Calculated properties

monoclinic Cd2Zn2TeSe2S in P2, #3
functional: rSCAN
remark: doubtful: it includes the strain energy of another functional's geometry
mixing energy relative to Zn4TeSe2S and Cd4TeSe2S in the P-42m structure: 14.29 meV/atom